W self-diffusion along the Σ3 (112)[1-10] symmetric tilt grain boundary in bcc W
functional: RPBE
remark: the same calculation in r2SCAN missed its lab check
W monovacancy formation energy: 2.86 eV
self-interstitial formation energy in W: 7.21 eV